{"compound": "Cr2O6W", "space_group": "Pbcn, No. 60", "method": "r²SCAN+U+rVV10", "magnetization M [Bohr magnetons per atom]": 0.00}
{"compound": "Al2MoO6", "space_group": "P4_2/mnm, No. 136", "method": "HSE06", "remark": "without LO-TO splitting", "maximum zone-center phonon frequency (no LO-TO splitting) [1/cm]": 897}
{"compound": "CdSc2Zr", "space_group": "P4/mmm, No. 123", "method": "r²SCAN", "formation energy per atom [eV/atom]": -0.17}
{"compound": "HfVO4", "space_group": "C2/m", "method": "r²SCAN", "formation energy per atom [eV/atom]": -3.16}
{"compound": "MgRh2", "space_group": "P6_3/mmc, No. 194", "method": "r²SCAN+rVV10", "plasma frequency ωp along a [eV]": 5.41, "plasma frequency along the b axis [eV]": 5.41, "plasma frequency ωp along c [eV]": 3.39, "max. eigenvalue of the ωp tensor [eV]": 5.41}
{"compound": "Cu2HgSeSnTe3", "space_group": "Cm, No. 8", "method": "HSEsol", "theoretical lowest direct bandgap [eV]": 0.36, "theoretical fundamental gap including spin–orbit effects [eV]": 0.18, "crystallographic density Dx [g/cc]": 6.76, "E_compound − E_competing phases [meV/atom]": 9}
{"compound": "(110) Cu8Mn surface", "space_group": "I4/mmm, No. 139", "method": "r²SCAN", "surface energy γ [J/m2]": 1.70}
{"compound": "rock-salt YAs", "space_group": "Fm-3m", "method": "isotropic Eliashberg theory in r²SCAN", "r2SCAN superconducting transition temperature from isotropic Eliashberg theory including any spin-orbit correction [K]": 0.0}
{"compound": "tantalum", "space_group": "Im-3m, No. 229", "method": "r²SCAN, with independent particles", "k (film, λ = 193 nm)": 3.40, "thin-film refractive index (n) at λ = 193 nm": 1.37}
{"compound": "Ga2Sn2S5", "space_group": "Pna21", "method": "r²SCAN", "r2SCAN BTE mean free path Λ50 at 50% thermal conductivity accumulation at 300 K [nm]": 41.0, "proportion of heat-carrying phonon scattering due to four-phonon interactions in an r2SCAN BTE calculation at 300 K [%]": 10.3}
{"compound": "Ge3P4", "space_group": "P-43m", "system": "temperature: 300", "method": "HSE06", "lattice thermal conductivity (LTC) along the highest-LTC direction, HSE06-BTE, 300 K [W/(m·K)]": 24.74, "directionally averaged lattice thermal conductivity κL of the isotopically pure crystal at 300 K from the HSE06 phonon BTE [W/(m·K)]": 29.98, "four-phonon scattering fraction for heat-carrying phonons at 300 K (BTE, HSE06) [%]": 6.4, "phonon mean-free-path at a normalised accumulated thermal conductivity of 0.5 at 300 K (Peierls–Boltzmann equation, HSE06) [nm]": 99.9, "a-axis lattice thermal conductivity at 300 K (BTE, HSE06) [W/(m·K)]": 24.74, "lattice contribution to the thermal conductivity along b at 300 K (Boltzmann transport, HSE06 hybrid functional) [W/(m·K)]": 24.74}
{"compound": "CdS2Y4", "space_group": "Cmcm, No. 63", "method": "r²SCAN", "crystallographic density Dx [g/cc]": 5.04, "E_compound − E_competing phases [meV/atom]": 0, "E_coh [eV/atom]": 4.79, "density of states at the Fermi level [per eV per atom]": 0.69}
{"compound": "pyrite-type ZnSe2", "space_group": "Pa-3", "method": "r²SCAN+rVV10", "shear modulus of elasticity [GPa]": 33, "tensile modulus [GPa]": 86}
{"compound": "Na3O6SbSr2", "space_group": "C2/m, No. 12", "method": "PBE0", "theoretical band-gap energy [eV]": 4.76}
{"compound": "CrB-type YGe", "space_group": "Cmcm", "method": "optB86b-vdW", "volume per atom [Å³/atom]": 22.4}
{"compound": "GaLuO4Zn", "space_group": "R3m, No. 160", "method": "r²SCAN's bands fitted to HSE06's (with spin-orbit coupling)", "input bandgap (HSE06+SOC) [eV]": 4.04}